free-standing brookite TiO<sub>2</sub>(100) slab with 6 cation layers, 1 O replaced with 1 NH per face per 28 Å² surface unit cell, indices based on a 9.2 × 5.4 × 5.1 Å unit cell by HSE06 on r2SCAN+rVV10 geometries (remark: not checked against measurements; sensitive to the arrangement of H) → absolute vacuum-level difference between the two surfaces 0.01 eV, IE shift vs. bare film (from bulk E<sub>v</sub>, avg. of both faces) -1.07 eV
sellaite (MgF<sub>2</sub>), substitutional Ge on the Mg site (Ge<sub>Mg</sub>) by DD-RSH-CAM → shortest Ge–F separation, defect charge -2 2.25 Å, displacement of Ge from the lattice site in charge state -2 0.03 Å